Computed values

* rhombohedral Ga3In2Sb5 (R3m, #160): GGA-PBEsol D_calc 5.619 g/cm^3, mean nearest-neighbor separation 2.691 Å, lattice parameter a 4.438 Å, c-axis length 54.44 Å, In-site bond length averaged over the 4 nearest neighbours 2.780 Å
* hexagonal NiMoSi (P-62m, #189), at 3 GPa: PET-OMat-S (machine-learned potential) average volume per atom 13.0 Å^3/atom
* PCl3 (P63): r2SCAN+D3(BJ) (remark: doubtful) c-axis length 6.284 Å
* Ge3Si3N8 (R3), +1% biaxial strain in the (0001) plane, other dimensions held: GGA-PBE average electron effective mass 0.32 mₑ